DFT results

Crystal	Space group	System	Theory	Remark	Result
tetragonal intermetallic NiPd<sub>2</sub>Zn<sub>3</sub> (001)	P4/mmm	outermost layer half a layer of Zn, subsurface Pd, Zn and Ni	r2SCAN meta-GGA	-	surface energy 1.72 J/m²
Mg2Cd2TeSe3	C2	N on Te's site	r2SCAN+rVV10 with HSE06 band edges	further charges may be stable	transition level above valence band (0/-1) 0.38 eV; transition level below conduction band (0/-1) 2.01 eV
La6SbP2Se3	C2/m	(001) surface, ending in half a plane of Sb over La	r2SCAN+rVV10	-	outer atoms move out from slab middle (Sb) 0.17 Å
elpasolite BiKRb2F6	-	(110) face, terminated by 2 F, with Rb2KBiF2 beneath	r2SCAN meta-GGA	-	filled surface states above valence top 0.35 eV; empty surface states below conduction bottom 0.28 eV; tensile surface stress averaged over directions -0.1 N/m